Computed values

crystal & space group & theory & remark & net magnetic moment [μB per atom] & experiment \\
\hline
Ba$_{16}$Mn$_7$ZrO$_{32}$ & #12 & r2SCAN+U & the magnetic order is undecided & 0.05 & - \\
Pr$_2$CuGa$_3$ & #156 & PBEsol & 4f moments left out & 0.00 & - \\
(NO2)8Rh(AsF6)7F6 & P-1 & r2SCAN+rVV10 & the magnetic order is undecided & 0.03 & - \\
α-MnAs & #194 & OFR2 & the magnetic order is undecided & 1.54 & saturation moment per atom = 1.7 μB (NiAs type, 0 K) \\
BaZr(BO$_3$)$_2$ & #148 & r2SCAN & - & 0.00 & - \\
Ag$_4$Zn$_7$In$_4$SnTe$_{16}$ & #82 & HSEsol & - & 0.00 & - \\
LiTb16P15 & Im-3m & r2SCAN & 4f moments left out & 0.00 & - \\
Mn3Co & Cmcm & r2SCAN & - & 1.12 & - \\
Ta$_2$Rh$_5$Ge & #55 & revTPSS & - & 0.00 & - \\
SrMn4O8 & I4/m & r2SCAN & - & 0.00 & - \\
Li$_3$Pd$_2$Ga & #141 & r2SCAN & - & 0.00 & - \\
KNaGdTaO$_5$ & #129 & r2SCAN & the magnetic order is undecided & 0.78 & - \\
Ba$_2$CaC$_6$O$_6$N$_6$ & #148 & r2SCAN & - & 0.00 & - \\
LiSmW2O8 (lithium samarium tungstate) & P-1 & r2SCAN & 4f moments left out & 0.00 & - \\
umangite (Cu$_3$Se$_2$) & - & r2SCAN+rVV10 & the magnetic order is undecided & 0.11 & - \\
GeSeS & I212121 & r2SCAN & - & 0.00 & - \\
BaMgF4 & Cmc21 & r2SCAN & - & 0.00 & - \\
ZnSc6S4 & C2/m & r2SCAN & - & 0.00 & - \\
OsSbSe & #14 & r2SCAN & - & 0.00 & - \\
TiPdGe & #62 & r2SCAN & - & 0.00 & - \\
SrSnGeO5 & C2/c & r2SCAN & - & 0.00 & - \\
Nb$_2$Sb$_4$O$_{11}$ & #2 & r2SCAN & - & 0.00 & - \\
Zr3Zn3N & Fd-3m & r2SCAN & - & 0.00 & - \\
InSbTe$_3$ & #11 & r2SCAN+rVV10 & - & 0.00 & - \\